Simulation summary

When tetragonal TiZrPb₂O₆ (space group I4/m, #87) is calculated with PBE (remark: without LO-TO splitting), the highest-frequency Γ mode without LO–TO splitting is 763 cm^-1.

We ran PBE on tetragonal ReWO₆ (space group P4/mmm, #123) (+1.5% equibiaxial strain in (110)) and found that its average DOS within approximately ±0.2 eV of the Fermi level is 0.179 states/eV per atom and its mean in-plane stress σ∥ (positive = tensile) is 6.082 GPa.